Calculated properties

Formula, Symmetry, System, Theory, Remark, Result
BeAg2SnTe2S2, C2, -, DFT (r2SCAN), -, hole mass (harmonic mean over directions) 0.284 m_e; energy of mixing from BeAg2SnS4 and BeAg2SnTe4 in the I-4 structure 32.42 meV/atom
Ca₃InGa, -, "(001)-oriented film, about 8 Å thick ({110} on the underlying tetragonal axes), with Ba for the outermost Ca", HISS, -, density of states within about 0.2 eV of the Fermi level 0.673 states/eV per atom
W2V2S5Te3, P3m1, "neutral Te vacancy (site 2 of 3), 36-atom cell", hybrid DFT (HSE06), -, density of states within about 0.4 eV of the Fermi level 0.157 states/eV per atom; spin polarisation near the Fermi level 24.53 %; net spin moment of the cell 6.071 μB; largest spin moment on one atom 1.288 μB
Cs4In2SeCl9, Cm, far pair, AM05, doubtful: it includes the strain energy of another functional's geometry, interaction energy of the pair (negative for attraction) -0.252 eV